When the Ga_Zn defect in InSnZn (F4̄3m, No. 216) (1 of 8 replaced) is calculated with SevenNet-l3i5 (machine-learned potential), the substitution energy E_sub is 0.09 eV.
We ran vdW-DF3-opt2 on a (110)-oriented surface of BaPdSr₃ (Cmc2₁, No. 36) (film thickness 22.2 Å) and found that its work function φ is 2.55 eV.
We ran DFT-r2SCAN on Sc3Ru2NiSn3 (P-62m) and found that its density of states within about 0.2 eV of the Fermi energy is 0.621 states/eV per atom.
We ran DFT-r2SCAN on F₃Ir (R3̄c, No. 167) and found that its a-axis lattice constant is 4.941 angstrom, its lattice parameter c is 13.72 angstrom, its crystal density is 8.558 g cm⁻³, its ⟨d_NN⟩ is 2.012 angstrom and its smallest interatomic separation is 2.012 angstrom. As measured, it has a = 4.94, c = 13.819 Å (VF3 type).
We ran MACE-MPA-0+D3(BJ) (machine-learned potential) on Cu₂O₂SSeY₂ (Imma, No. 74) and found that its bulk modulus K is 79 GPa.
We ran AM05 on the In_Sb defect in Hf₅Sb₃Zn (P6₃/mcm, No. 193) (doped with 16.7% indium) and found that its density of states within about 0.4 eV of the Fermi energy is 0.520 states/eV per atom.
We ran DFT-r2SCAN on the (110) surface of Sc2HfCu (P4/mmm) (8.9 Å film) and found that its work function φ is 3.22 eV.
When the neutral Bᵢ defect in CaGaIn₆ (P4/mmm, No. 123) (32-atom supercell, referenced to the pure elements) is calculated with PET-OMat-S (machine-learned potential), the E_form is 1.71 eV.
When C₂GeV₄Zn (P6̄m2, No. 187) is calculated with DFT-r2SCAN, the E_form is -0.50 eV/atom.
When CaGe₂Zn₃ (C2/m, No. 12) is calculated with DFT-PBEsol, the E_form is -0.25 eV/atom.
When the P_S defect (site 1 of 2) in In₈S₂Se₅Te (P3m1, No. 156) (1 of 6 replaced) is calculated with CAM-B3LYP (remark: doubtful), the theoretical largest spacing between adjacent energy levels near the Fermi level is 2.322 eV, the total spin magnetic moment of the cell is 1 Bohr magnetons and the max. atomic spin moment m_s is 0.412 Bohr magnetons.
When the neutral V_Br defect (next to 2 Mg) in Br₅CsMgRb₂ (Immm, No. 71) (36-atom supercell, referenced to the pure elements) is calculated with DFT-PBEsol, the E_form is 3.82 eV.
When a (110)-oriented surface of Cu₂Ge₃Sr₃ (Cmcm, No. 63) (film thickness 7.9 Å) is calculated with WC (remark: doubtful: it includes the strain energy of another functional's geometry), the specific surface energy is 0.92 J/m².
We ran PET-OMat-S (machine-learned potential) on Ca₃GaMg₂ (Cmmm, No. 65) and found that its G_Hill is 16.27 GPa, its polycrystalline Young's modulus (Hill) is 40.84 GPa, its isotropic Poisson ratio (VRH) is 0.255, its longitudinal sound speed in the polycrystalline material is 4.639 km s⁻¹, its S-wave velocity of the polycrystalline material is 2.660 km s⁻¹ and its Θ_D (elastic) is 287.3 K.
When Br₄Cl₂Rb₂Ti (I4/mmm, No. 139) is calculated with DFT-HSE06, the crystal density is 3.464 g cm⁻³, the ⟨d_NN⟩ is 2.716 angstrom, the a-axis lattice constant is 7.517 angstrom, the lattice parameter c is 10.34 angstrom, the average nearest-neighbor distance for bromine atoms is 2.518 angstrom and the average nearest-neighbor distance for chlorine atoms is 2.317 angstrom.
When Fe3Al (Cmcm) is calculated with DFT-r2SCAN, the theoretical E_gap is 0.00 eV. In the lab, Fe3Al (Fm-3m) shows a band gap of 0 eV (metallic, no gap).
When a neutral P vacancy (site 1 of 7) in InGa4Al2P7 (R3m) (42-atom cell) is calculated with DFT-r2SCAN (remark: doubtful), the total spin magnetic moment of the cell is 1 Bohr magnetons.
When the (11-20) surface of Rb2LiIrH6 (P-3m1) (11.8 Å film) is calculated with WC, the electron affinity (EA) is 1.65 eV.
We ran r2SCAN+D3(BJ) on Br substituting for S (site 5 of 7) in Zr2Sn2S7Se (P3m1) (3.57% Br) (remark: doubtful) and found that its total spin magnetic moment of the cell is 0.272 Bohr magnetons and its max. atomic spin moment m_s is 0.037 Bohr magnetons.
We ran HSE03 on the (010) surface of HfGeN2O (Cc) (12.3 Å film) and found that its electron affinity (EA) is 2.70 eV.
When Ca₇H₄N₄Sr (R3m, No. 160) is calculated with DFT-r2SCAN, the bulk modulus K is 57 GPa.
We ran DFT-PBEsol on the Si_C defect in CN₂NbZr₂ (P3̄m1, No. 164) (doped with 25% silicon) and found that its density of states within about 0.4 eV of the Fermi energy is 0.340 states/eV per atom.
When Ni₅Ta (F4̄3m, No. 216) is calculated with vdW-DF3-opt2, the density of states within about 0.4 eV of the Fermi energy is 0.918 states/eV per atom.
When B11 TiAg (P4/nmm) is calculated with DFT-r2SCAN, the a-axis lattice constant is 2.893 angstrom, the lattice parameter c is 8.183 angstrom, the crystal density is 7.550 g cm⁻³, the ⟨d_NN⟩ is 2.838 angstrom and the smallest interatomic separation is 2.783 angstrom. Measurements on it find a = 4.11 Å (tP4).
We ran SevenNet-0 (machine-learned potential) on Sr2NbN3 (C2/c) and found that its E_form is -1.10 eV/atom.
We ran DFT-PBEsol on a (010)-oriented surface of As₂NNi₂Sr₂ (C2/m, No. 12) (film thickness 7.9 Å) and found that its density of states within about 0.2 eV of the Fermi energy is 0.480 states/eV per atom.
We ran r2SCAN+D3(BJ) on Sb substituting for Se (site 6 of 6) in In7GaTe2Se6 (Pm) (1 in 12) and found that its a-axis lattice constant is 7.129 angstrom, its unit cell dimension b is 4.109 angstrom, its lattice parameter c is 16.75 angstrom, its average distance from the dopant site to its 3 nearest neighbors is 2.677 angstrom and its per-atom volume change ΔV/V_0 is 0.746 %.
When a (111) slab of CmPd₃ (thickness ≈ 7 Å) is calculated with HISS (remark: not the ground state), the theoretical E_gap is 0.00 eV.
When the neutral Oᵢ defect in Cr₂MnSe₄ (Fd3̄m, No. 227) (28-atom simulation cell) is calculated with SCAN, the total spin magnetic moment of the cell is 44 Bohr magnetons and the max. atomic spin moment m_s is 4.355 Bohr magnetons.
We ran BEEF-vdW on Pt substituting for Ti in Ti2InN (P63/mmc) (1 in 16) (remark: doubtful: it includes the strain energy of another functional's geometry) and found that its substitution energy E_sub is 2.29 eV.
We ran N12 on neutral vanadium on the niobium site in C₅NbTa₃V (R3m, No. 160) (40-atom supercell, referenced to the pure elements) (remark: doubtful: it includes the strain energy of another functional's geometry) and found that its E_form is 0.90 eV.
When the F_O defect in ClCs₂ORb (Cmcm, No. 63) (1 of 6 replaced) is calculated with DFT-r2SCAN (remark: doubtful: the moment doesn't fit the electron count, so bands are partly filled on this k-mesh), the theoretical largest spacing between adjacent energy levels near the Fermi level is 1.337 eV and the theoretical energy separation between the highest filled and lowest empty states is 0.000 eV.